First-principles data

compound & case & method & remark & result \\
\hline
amorphous Al₂O₃ with 7.2 OH groups/nm² & C atom (bonded to 3 H and O) of intact adsorbed MeOH, surface concentration Γ = 0.90 nm⁻² & PBEsol ΔSCF on r²SCAN+rVV10 geometries & not checked against measurements; one small patch, and a learned potential made the glass; the surface is metastable, as it has a lower form & core-level C 1s binding-energy shift (relative to C bonded to 3 H and O in gaseous MeOH) -0.10 eV \\
Ir(111)-(2×2)-O (θ = 1/4, fcc sites) & C atom (in C3H5O; bonded to 2 H and 2 C) of reacted EtCOOH (split into C3H5O (on Ir and O) and OH (on Ir)), surface concentration Γ = 0.98 nm⁻² & PBEsol ΔSCF on r²SCAN+rVV10 geometries & not checked against measurements; other products may be lower & core-level C 1s binding-energy shift (relative to C bonded to 2 H and 2 C in gaseous EtCOOH, after adding the adsorbate-free surface's work function) -1.06 eV \\
atomistic model 4 of SiO₂ on the basal planes of 4H-SiC & C atom (bonded to 3 Si at 1.78 to 1.79 Å; 0.0 Å from the defect's centre; 0.9 Å into the 4H-SiC from the interface at the C face (000-1) of 4H-SiC) at a C dangling bond (backed by three Si) (charge -1; 0.9 Å into the 4H-SiC from the interface at the C face (000-1) of 4H-SiC) in a stack & HSE06 ΔSCF & atoms' shifts narrowly missed their lab check; one small model of the interface & core-level C 1s binding-energy shift (relative to the same atom without the defect) -2.36 eV \\
Si(100)-(2×1):H with H–Si–Si–H dimers & C atom (in C5H13AlO; bonded to 3 H and C; one of 2 alike) of reacted AlMe2(OiPr) (inserted into a surface Si-Si bond), surface concentration Γ = 0.85 nm⁻² & PBEsol ΔSCF on r²SCAN+rVV10 geometries & not checked against measurements; other products may be lower & core-level C 1s binding-energy shift (relative to C bonded to 3 H and C in gaseous AlMe2(OiPr)) -0.47 eV \\
bare W(110) slab & C atom (in C2H5O; bonded to 3 H and C) of reacted Si(OEt)4 (split into C6H15O3Si (on W) and C2H5O (on W)), surface concentration Γ = 0.88 nm⁻² & RPBE ΔSCF on r²SCAN+rVV10 geometries & not checked against measurements; other products may be lower & core-level C 1s binding-energy shift (relative to C bonded to 3 H and C in gaseous Si(OEt)4, after adding the adsorbate-free surface's work function) -0.68 eV \\
amorphous HfO₂ with 6.7 OH groups/nm² & C atom (bonded to 3 H and Al; C-Al 1.99 Å) of intact adsorbed AlMe3, surface concentration Γ = 0.84 nm⁻² & r²SCAN ΔSCF on r²SCAN+rVV10 geometries & not checked against measurements; one small patch, and a learned potential made the glass; a bond of the surface opens & core-level C 1s binding-energy shift (relative to C bonded to 3 H and Al in gaseous AlMe3) -1.49 eV; initial-state part of the C 1s shift (relative to C bonded to 3 H and Al in gaseous AlMe3) -0.57 eV; final-state (screening) part of the C 1s shift (relative to C bonded to 3 H and Al in gaseous AlMe3) -0.92 eV \\
Mo(110)-(2×1)-O (θ = 1/2, 3-fold hollow sites) & C atom (bonded to 3 H and Ga; one of 2 alike) of intact adsorbed GaMe3, surface concentration Γ = 0.89 nm⁻² & PBEsol ΔSCF on r²SCAN+rVV10 geometries & not checked against measurements; at best metastable, as a reacted form is lower & core-level C 1s binding-energy shift (relative to C bonded to 3 H and Ga in gaseous GaMe3, after adding the adsorbate-free surface's work function) -1.07 eV \\
amorphous SiO₂ with a surface Si-CH₃ density of 4.1 nm⁻² & C atom (bonded to 3 H and Al; one of 3 alike) of intact adsorbed AlMe3, surface concentration Γ = 0.69 nm⁻² & PBEsol ΔSCF on r²SCAN+rVV10 geometries & not checked against measurements; one small patch, and a learned potential made the glass; at best metastable, as a reacted form is lower & core-level C 1s binding-energy shift (relative to C bonded to 3 H and Al in gaseous AlMe3) -1.87 eV \\
(110) surface of GaAs with one OH group bound to each outermost gallium atom and one hydrogen atom to each outermost arsenic atom & C atom (in C3H9Si; bonded to 3 H and Si; one of 3 alike) of the adsorbed product of the step O-H* + SiMe3(NMe2) → O-SiMe3* + HNMe2, surface concentration Γ = 0.74 nm⁻² & r²SCAN ΔSCF on r²SCAN+rVV10 geometries & not checked against measurements; the surface is metastable, as it has a lower form; the product may have lower forms & core-level C 1s binding-energy shift (relative to C bonded to 3 H and Si in gaseous SiMe3(NMe2)) -1.10 eV; initial-state part of the C 1s shift (relative to C bonded to 3 H and Si in gaseous SiMe3(NMe2)) 0.09 eV; final-state (screening) part of the C 1s shift (relative to C bonded to 3 H and Si in gaseous SiMe3(NMe2)) -1.19 eV \\
bare Rh(111) & C atom (bonded to 3 H and C) of intact adsorbed EtOH, coverage 1.01 per nm² & r²SCAN ΔSCF on r²SCAN+rVV10 geometries & not checked against measurements & core-level C 1s binding-energy shift (relative to C bonded to 3 H and C in gaseous EtOH, after adding the adsorbate-free surface's work function) -1.02 eV; initial-state part of the C 1s shift (relative to C bonded to 3 H and C in gaseous EtOH, after adding the adsorbate-free surface's work function) 1.27 eV; final-state (screening) part of the C 1s shift (relative to C bonded to 3 H and C in gaseous EtOH, after adding the adsorbate-free surface's work function) -2.29 eV \\
O(2×2)/Ru(0001) surface with hcp-site O at 1/4 ML coverage & C atom (bonded to 3 H and Al) of intact adsorbed AlMe3, surface concentration Γ = 0.99 nm⁻² & PBEsol ΔSCF on r²SCAN+rVV10 geometries & not checked against measurements; partly dissociated, with a bond stretched by over 18%; at best metastable, as a reacted form is lower & core-level C 1s binding-energy shift (relative to C bonded to 3 H and Al in gaseous AlMe3, after adding the adsorbate-free surface's work function) -0.80 eV \\
clean TiN(100) & C atom (bonded to 3 H and Si; one of 3 alike) of intact adsorbed SiHMe3, surface concentration Γ = 0.86 nm⁻² & RPBE ΔSCF on r²SCAN+rVV10 geometries & not checked against measurements; the hole is probably overscreened in this small cell & core-level C 1s binding-energy shift (relative to C bonded to 3 H and Si in gaseous SiHMe3, after adding the adsorbate-free surface's work function) -1.67 eV \\
clean NiAl(110) & C atom (bonded to N and 2 C; 3.8 Å above the adsorbate-free surface's top heavy atom) of intact adsorbed benzotriazole, surface concentration Γ = 1.08 nm⁻² & r²SCAN ΔSCF on r²SCAN+rVV10 geometries & not checked against measurements & core-level C 1s binding-energy shift (relative to C bonded to N and 2 C in gaseous benzotriazole, 1.36, 1.39 and 1.41 Å from its heavy neighbours, after adding the adsorbate-free surface's work function) -0.58 eV; initial-state part of the C 1s shift (relative to C bonded to N and 2 C in gaseous benzotriazole, 1.36, 1.39 and 1.41 Å from its heavy neighbours, after adding the adsorbate-free surface's work function) 1.82 eV; final-state (screening) part of the C 1s shift (relative to C bonded to N and 2 C in gaseous benzotriazole, 1.36, 1.39 and 1.41 Å from its heavy neighbours, after adding the adsorbate-free surface's work function) -2.40 eV \\
clean Si-Co-Si trilayer-terminated CoSi₂(111) & C atom (in CH3Al; bonded to 3 H and Al) of reacted AlHMe2 (split into CH3Al (on Co and Si), H (on Co and Si) and CH3 (on Si)), surface concentration Γ = 0.91 nm⁻² & PBEsol ΔSCF on r²SCAN+rVV10 geometries & not checked against measurements; other products may be lower & core-level C 1s binding-energy shift (relative to C bonded to 3 H and Al in gaseous AlHMe2, after adding the adsorbate-free surface's work function) -1.32 eV \\
bare AlN(10-10) & C atom (bonded to 3 H and N; C-N 1.45 Å; one of 2 alike) of intact adsorbed SiH(NMe2)3, coverage 1.08 per nm² & PBEsol ΔSCF on r²SCAN+rVV10 geometries & not checked against measurements; at best metastable, as a reacted form is lower & core-level C 1s binding-energy shift (relative to C bonded to 3 H and N in gaseous SiH(NMe2)3) 1.19 eV \\
bare Ta(110) slab & C atom (in C8H10O2Ru; bonded to 3 C and Ru; one of 2 alike) of the adsorbed product of the step Ru(dmbd)(CO)3 → Ru(dmbd)(CO)2* + CO* (dmbd = 2,3-dimethylbutadiene), surface concentration Γ = 0.81 nm⁻² & RPBE ΔSCF on r²SCAN+rVV10 geometries & not checked against measurements; the product may have lower forms; a charge-transfer final state, so the main line may lie higher & core-level C 1s binding-energy shift (relative to C bonded to 3 C and Ru in gaseous Ru(dmbd)(CO)3, after adding the adsorbate-free surface's work function) -1.47 eV \\
bare, unpassivated (-111) surface of the monoclinic polymorph of ZrO₂ & C atom (in C2H6N; bonded to 3 H and N; 1.5 Å above the adsorbate-free surface's top heavy atom) of the adsorbed product of the step SiMe3(NMe2) → SiMe3* + NMe2*, surface concentration Γ = 0.75 nm⁻² & HSE06 ΔSCF on r²SCAN+rVV10 geometries & not checked against measurements; the product may have lower forms & core-level C 1s binding-energy shift (relative to C bonded to 3 H and N in gaseous SiMe3(NMe2)) -1.20 eV \\